First-principles data

compound	theory	result
oxygen on a monolayer of Pd on Ru on Rh(111)	the mean of r2SCAN and BEEF-vdW	O adsorption energy at 1/4 ML coverage -0.75 eV; E_ads(O) from 1/4 to 1/2 ML -0.07 eV; energy change on swapping the surface and subsurface layers under oxygen -0.26 eV/atom
Ga for Si in plane 2 (site 4, with 2 Co and 3 Si as neighbours) at a contact of amorphous Co0.50Si0.50 on Si, sample 1	HSE06 + SOC	ΔE_seg (bulk reference) -1.07 eV; electron barrier height shift -0.03 eV
P diffusion (q = +1) along Si⁴⁺–O–Si⁴⁺ in a-SiO2 (model A, crossing 5, ∠Si–O–Si = 125°)	DFT-HSE06	formation energy E_f with respect to the atom in crystalline silicon and a host of the same charge -1.56 eV; final-state energy relative to the initial state of the hop 0.150 eV; migration energy 2.35 eV
oxygen on a monolayer of Co on Ni(111) at -4% strain	the mean of r2SCAN and BEEF-vdW	O adsorption energy at 1/4 ML coverage -2.36 eV; E_ads(O) from 1/4 to 1/2 ML -1.26 eV; energy change on swapping the surface and subsurface layers under oxygen 0.099 eV/atom
Si⁰→Si¹⁺→O hop of boron at the (110)-oriented Si/SiO2 interface (structural model A, entry no. 18, Si–Si = 2.39 Å, Si–O–Si = 139°) with -1.2% applied strain	HSE06 (VASP, on a learned potential's structure, mesh: 2)	migration energy 1.61 eV
Sn for Si in plane 3 (site 4, with 4 Si as neighbours) at a contact of amorphous Ti0.50Si0.50 on Si, sample 15	DFT-r2SCAN	change in volume relative to the undoped structure 7.19 Å³; residual energy (dopant removed) 3e-05 eV; absolute residual volume change after dopant removal 0.088 Å³
a (10-12) grain boundary in Ru with its roomy atom taken out and its tight atom taken out	LDA (CP2K, on a learned potential's structure, grid ry: 600, mesh ang: 28, transmission mesh ang: 130)	RA 0.536 fΩ m²
oxygen on a monolayer of Cu on Rh(111)	r2SCAN (our DFT code, free layers: 2, k points: 12, layers: 4)	adsorption energy of oxygen on increasing the coverage from 1/2 to 1 ML 0.33 eV
selenium incorporated interstitially in an amorphous Ti0.50(Si,Ge)0.50 film contacting Si0.5Ge0.5 (site 3 of sample 17, with 3 titanium, 2 germanium and 2 silicon neighbors)	HSE06 + SOC	ΔE_seg (bulk reference) -2.51 eV; electron barrier height shift -0.069 eV
O/Co(0001) at +1% strain	BEEF-vdW (VASP, free layers: 2, k points: 18, layers: 4)	O adsorption energy at 1/4 ML coverage -2.44 eV; adsorption-induced work-function shift ΔΦ at θ = 1/4 ML 0.79 eV
C for Si in plane 1 (site 4, with 3 Ti and 3 Si as neighbours) at a contact of amorphous Ti0.50Si0.50 on Si, sample 13	HSE06 + SOC	ΔE_seg (bulk reference) -0.75 eV; electron barrier height shift 0.061 eV
Si hopping along Si²⁺-O-Si⁴⁺ at a Si(001)/SiO2 interface, model A (across 19: Si-O-Si 144°)	HSE06 (VASP, on a learned potential's structure, mesh: 2)	defect formation energy relative to the atom in c-Si 4.39 eV
Σ = 3 (111) boundary in molybdenum with carbon occupying interstice 3 (2-fold cell)	DFT-r2SCAN	GB segregation energy E_seg per defect -1.04 eV; grain boundary energy (GBE) 1.58 J/m²; excess volume per unit grain boundary area 0.464 angstrom; RA 0.885 fΩ m²
oxygen adlayer formed by exposing W(110) to 10 langmuirs of O2 at 300 K	kinetic Monte Carlo on r2SCAN (our DFT code)	O adatom coverage 0.26 ML
the insertion of GeH2 into H3Si-SiH2Cl	CCSD(T) at the basis limit	barrier to insertion -0.12 kJ/mol; reaction energy ΔE -184.65 kJ/mol; singlet–triplet splitting of the attacking species 112.28 kJ/mol
interfacial Bi hop via Si³⁺-O-Si⁴⁺ ((110) Si/SiO2, model A, crossing site 6, θ(Si-O-Si) = 131°)	DFT-HSE06	defect formation energy relative to the atom in c-Si 1.95 eV
oxygen on V(110), after 870 L of O2 at 250 K	r2SCAN (VASP)	adsorption energy E_ads of the final O adatoms -2.68 eV; mean adsorption energy of oxygen -4.55 eV
oxygen adlayer formed by exposing Pd(111) to 1 langmuirs of O2 at 450 K	the mean of r2SCAN and BEEF-vdW	adsorption energy E_ads of the final O adatoms -1.41 eV; mean adsorption energy of oxygen -1.42 eV
O-decorated Ru (10-13) grain boundary (interstitial site 1 + tight substitutional site)	LDA (SIESTA, on a learned potential's structure, basis: double-ζ polarised, grid ry: 400, mesh ang: 28, reach ang: 12, transmission mesh ang: 130)	RA 0.616 fΩ m²
O adlayer formed by exposing a monolayer of Pt on Ir(111) to 1000 langmuir of O2 at 400 K	kinetic Monte Carlo on the mean of r2SCAN and BEEF-vdW	O adatom coverage 0.00 ML
oxygen adlayer formed by exposing Rh(111) to 4.9 langmuirs of O2 at 450 K	kinetic Monte Carlo on BEEF-vdW (VASP)	O adatom coverage 0.35 ML
B for Si in the film (site 7, with 4 Ti, 2 Ge and 2 Si as neighbours) at a contact of amorphous Ti0.33(Si,Ge)0.67 on Si0.5Ge0.5, sample 4	a tunnelling model on HSE06 + SOC	log base 10 of the area-specific contact resistance in Ω cm² -8.66
As substituting for Si in the film (site 23, 7 Ti and 2 Si neighbors) of the amorphous Ti0.50Si0.50/Si contact (wide sample 7)	r2SCAN (VASP, relaxed, k points: 3)	ΔE_seg (bulk reference) -0.26 eV; electron barrier height shift 0.002 eV; change in volume relative to the undoped structure 3.22 Å³
substitutional Al on Si site 5 (6 Ti and 3 Si neighbors) in the film of the amorphous Ti0.50Si0.50/Si contact (sample 2)	r2SCAN (VASP, unrelaxed, k points: 4)	ΔE_seg (bulk reference) -0.46 eV; electron barrier height shift 0.015 eV
O* on the Pd(111)-supported Tc monolayer with +2% applied strain	BEEF-vdW (VASP)	O adsorption energy at 1/4 ML coverage -3.86 eV
W Σ3(112) grain boundary with Si substituted at the loose site	r2SCAN (our DFT code, on a learned potential's structure, mesh ang: 24, spin orbit: True)	GB segregation energy E_seg per defect -0.32 eV
Σ5 (310) boundary in iridium containing a substitutional chlorine impurity at the expanded site	HSE06 (our DFT code, on a learned potential's structure, mesh ang: 24)	GB segregation energy E_seg per defect -2.87 eV
O-doped W Σ9(114) grain boundary (interstitial site 1)	HSE06 (our DFT code, on a learned potential's structure, coarse mesh)	GB segregation energy E_seg per defect -2.34 eV; grain boundary energy (GBE) 1.06 J/m²
oxygen adlayer formed by exposing Pt(111) to 100 langmuirs of O2 at 300 K	kinetic Monte Carlo on BEEF-vdW (VASP)	O adatom coverage 0.02 ML
Mo Σ5(310) GB with a vacancy at its large-volume site	DFT-r2SCAN	GB segregation energy E_seg per defect -3.03 eV; excess volume per unit grain boundary area 0.255 angstrom
O-doped Mo Σ13(510) boundary (dopant on the loose substitutional site)	DFT-r2SCAN	GB segregation energy E_seg per defect -0.81 eV; excess volume per unit grain boundary area 1.26 angstrom
C for Si in plane 1 (site 3, with 3 Co and 2 Si as neighbours) at a contact of amorphous Co0.50Si0.50 on Si, sample 4	r2SCAN (VASP, unrelaxed, k points: 2, spin: False)	ΔE_seg (bulk reference) 0.49 eV; electron barrier height shift -0.06 eV